DFT results

At the r2SCAN+rVV10 level, an isolated W adatom on Pt(111) under 1.5% biaxial tensile strain (remark: this method missed its lab check on metal adatoms; the slab's magnetism may be an artefact) shows an adsorption energy referenced to the isolated gas-phase atom (negative if bound) of -6.666 eV. According to HSE06+D3(BJ)//r2SCAN+rVV10, a single Zr adatom on bare GaN(10-10) (remark: the same calculation in r2SCAN+rVV10 missed its lab check on metal adatoms; the adatom is metastable, as it's lower once it enters or rearranges the surface) has an adsorption energy referenced to the isolated gas-phase atom (negative if bound) of -5.579 eV. At the DFT-PBEsol level, the W monomer on Al(111) with a quarter of the first-layer atoms replaced by Cu (remark: the same calculation in r2SCAN+rVV10 missed its lab check on metal adatoms; a lower site may have been missed; the adatom is metastable, as it's lower once it enters or rearranges the surface; the added element's arrangement is assumed) shows an adsorption energy referenced to the isolated gas-phase atom (negative if bound) of -4.035 eV. According to r2SCAN+rVV10, one Mg adatom on a single-layer h-BN sheet (remark: this method missed its lab check on metal adatoms) has an adsorption energy referenced to the isolated gas-phase atom (negative if bound) of -0.140 eV. At the rev-vdW-DF2 level, a single Zn adatom on 4H-SiC(0001), with one H on each top Si atom (remark: the same calculation in r2SCAN+rVV10 missed its lab check on metal adatoms) shows an adsorption energy referenced to the isolated gas-phase atom (negative if bound) of -0.098 eV. At the HSE06+D3(BJ)//r2SCAN+rVV10 level, the Ge monomer on monolayer MoSe₂ (remark: not checked against measurements; functionals disagree on its spin) shows an adsorption energy referenced to the isolated gas-phase atom (negative if bound) of -1.370 eV. According to RPBE, Y/Ir(100) (single adatom) (remark: the same calculation in r2SCAN+rVV10 missed its lab check on metal adatoms) has an adsorption energy referenced to the isolated gas-phase atom (negative if bound) of -6.743 eV. At the r2SCAN+rVV10 level, Ag/Rh(110) (single adatom) (remark: this method missed its lab check on metal adatoms; the slab's magnetism may be an artefact) shows an adsorption energy referenced to the isolated gas-phase atom (negative if bound) of -3.293 eV. According to HSE06+D3(BJ)//r2SCAN+rVV10, a single Ni adatom on bare α-Al2O3(0001) (remark: the same calculation in r2SCAN+rVV10 missed its lab check on metal adatoms; functionals disagree on its spin) has an adsorption energy referenced to the isolated gas-phase atom (negative if bound) of -1.736 eV. According to DFT-PBEsol, an isolated sodium atom adsorbed on pristine monoclinic ZrO₂(-111) (remark: the same calculation in r2SCAN+rVV10 missed its lab check on metal adatoms) has an adsorption energy referenced to the isolated gas-phase atom (negative if bound) of -0.860 eV. According to DFT-PBEsol, Rh/Au(111) (single adatom) (remark: the same calculation in r2SCAN+rVV10 missed its lab check on metal adatoms; functionals disagree on its spin) has an adsorption energy referenced to the isolated gas-phase atom (negative if bound) of -3.941 eV. According to rev-vdW-DF2, one adsorbed O atom on the bare (110) surface of RuAl (remark: not checked against measurements) has an adsorption energy referenced to the isolated gas-phase atom (negative if bound) of -6.251 eV. At the r2SCAN+rVV10 level, Zn/Hf(0001) (single adatom) (remark: this method missed its lab check on metal adatoms; the slab's magnetism may be an artefact) shows an adsorption energy referenced to the isolated gas-phase atom (negative if bound) of -2.028 eV. At the RPBE level, Ga/Co(0001) (single adatom) (remark: the same calculation in r2SCAN+rVV10 missed its lab check on metal adatoms) shows an adsorption energy referenced to the isolated gas-phase atom (negative if bound) of -2.646 eV. At the RPBE level, a single Ti adatom on θ-TaN(0001), with a full layer of NH in the places of the next N (remark: the same calculation in r2SCAN+rVV10 missed its lab check on metal adatoms; it has partly or wholly broken a bond of the surface; an idealized termination) shows an adsorption energy referenced to the isolated gas-phase atom (negative if bound) of -6.157 eV. According to DFT-PBEsol, an isolated Au adatom on Cu(100) under 1.5% biaxial tensile strain (remark: the same calculation in r2SCAN+rVV10 missed its lab check on metal adatoms) has an adsorption energy referenced to the isolated gas-phase atom (negative if bound) of -3.681 eV. According to HSE06+D3(BJ)//r2SCAN+rVV10, the Rh monomer on monolayer WS₂ (remark: the same calculation in r2SCAN+rVV10 missed its lab check on metal adatoms) has an adsorption energy referenced to the isolated gas-phase atom (negative if bound) of -2.467 eV. According to DFT-PBEsol, an isolated Ag adatom on Mo(110) under 1.5% biaxial tensile strain (remark: the same calculation in r2SCAN+rVV10 missed its lab check on metal adatoms) has an adsorption energy referenced to the isolated gas-phase atom (negative if bound) of -3.038 eV. At the RPBE level, Hf/Ag(111) (single adatom) (remark: the same calculation in r2SCAN+rVV10 missed its lab check on metal adatoms; functionals disagree on its spin) shows an adsorption energy referenced to the isolated gas-phase atom (negative if bound) of -2.313 eV. At the r2SCAN+rVV10 level, one Zn adatom on H-terminated Ru(0001) with H in every fcc hollow (remark: this method missed its lab check on metal adatoms) shows an adsorption energy referenced to the isolated gas-phase atom (negative if bound) of -0.703 eV. According to r2SCAN+rVV10, one Ag adatom on the W(110) surface biaxially compressed by 3% (remark: this method missed its lab check on metal adatoms) has an adsorption energy referenced to the isolated gas-phase atom (negative if bound) of -3.117 eV. At the rev-vdW-DF2 level, a single Mg adatom on H-terminated Si(111) (one H per surface Si atom) (remark: the same calculation in r2SCAN+rVV10 missed its lab check on metal adatoms) shows an adsorption energy referenced to the isolated gas-phase atom (negative if bound) of -0.142 eV. At the RPBE level, one adsorbed Bi atom on the bare (100) surface of ZrN (remark: the same calculation in r2SCAN+rVV10 missed its lab check on metal adatoms; the program warned about an electronic state) shows an adsorption energy referenced to the isolated gas-phase atom (negative if bound) of -2.222 eV. According to r2SCAN+rVV10, a single Na atom adsorbed on TiN(111) with a complete O overlayer at the bulk-continuation N sites (remark: this method missed its lab check on metal adatoms; an idealized termination) has an adsorption energy referenced to the isolated gas-phase atom (negative if bound) of -2.993 eV.